DFT results

YSc2In2N5 (I4mm, No. 107) by DFT-PBEsol => elastic constant C13 123.1 GPa, elastic constant C33 294.7 GPa, elastic constant C44 122.3 GPa, Poisson's ratio (Hill average) 0.241
Bi3SbS6, Pb substituting for Bi (site 2 of 3) in a sheet, 1 in 6 by DFT (LDA) (remark: doubtful) => work function 6.15 eV
Ru, thin (0001)-oriented layer, t ≈ 8 Å, outermost Ru atoms replaced with Co by vdW-DF => net magnetic moment 0.78 μB per atom
WSeTe (P6_3mc, No. 186), two-dimensional structure, N = 3 layers by HSEsol (remark: doubtful) => electron affinity 3.16 eV